We ran SOGGA on neutral antisite aluminum on the copper sublattice in LaCu2Al3 in P6/mmm (72-atom cell, from the pure elements) (remark: doubtful: it includes the strain energy of another functional's geometry) and found that its formation energy is 0.46 eV. When Sr2N2F in C2/c is calculated with PET-MAD-S 1.6 (machine-learned potential), the compression modulus is 53 GPa. When BaZrPd2Sb2 in P-3m1 is calculated with WC, the density of states within about 0.2 eV of the Fermi energy is 0.476 states/eV per atom. When a neutral Hg-on-Zn antisite (site 2 of 2) in Cd2HgZn2S5 in Cm (30-atom cell, from the pure elements) is calculated with DFT-HSE06 (remark: doubtful: it includes the strain energy of another functional's geometry), the formation energy is 1.50 eV. When a 2D slab of V2CdBr6 in C2/m (1 layer) is calculated with HSE12 (remark: not the ground state), the ionization energy is 6.98 eV. When a film with its surfaces parallel to the (001) planes of Ca2PtAs2 (about 10 Å thick (on the ordered crystal's own axes), with Bi for the outermost As) is calculated with DFT (LDA), the workfunction is 4.69 eV. We ran rVV10 on a sheet of CdI2 in R-3m (1 layer) and found that its conduction-band effective mass is 0.48 m₀. When sulfur-site antimony in rock-salt lead sulfide (25% Sb) is calculated with r2SCAN+rVV10 (remark: doubtful: the k-mesh, or the interpolation on it, may be too coarse), the ⟨dNN⟩ (dopant site, 6-fold coordination) is 3.079 Å. We ran DFT-HSE06 on a neutral Se vacancy in Cu3PSe4 in P-43m (32-atom cell, from the pure elements) (remark: doubtful: it includes the strain energy of another functional's geometry) and found that its formation energy is 1.05 eV. We ran DFT-HSE06 on Fe3Al4 in I4/mmm and found that its density of states within about 0.2 eV of the Fermi energy is 0.294 states/eV per atom, its spin polarisation in the vicinity of the Fermi level is -27.85 % and its maximum atom-resolved spin moment is 2.662 Bohr magnetons. When a 2D slab of Hf2TiSe6 in P-31m (2 layers) is calculated with HSE06+D3, the computed smallest valence-to-conduction band gap at the same k-point is 1.420 eV. We ran DFT-HSE06 on the neutral bismuth vacancy (site 1 of 3) in Bi2S3 (bismuth sulfide) in P-1 (30-atom cell, Bi-rich) (remark: doubtful: it includes the strain energy of another functional's geometry) and found that its formation energy is 2.80 eV. We ran optPBE-vdW on Pd4Te in Fdd2 and found that its density of states within about 0.4 eV of the Fermi energy is 0.680 states/eV per atom. We ran DFT (LDA) on the (100) surface of CaIrSn in P4/nmm (8.8 Å film) (remark: doubtful: it includes the strain energy of another functional's geometry) and found that its γ_surf is 1.22 J/m^2. When zinc-site silver in Mg5Zn in Pmmm (1 in 12) is calculated with HSE12s, the density of states within about 0.4 eV of the Fermi energy is 0.351 states/eV per atom. When zinc-site indium in LaZnSi in P6_3/mmc (1 in 12) is calculated with DFT-HSE06, the energy of substitution is 0.18 eV.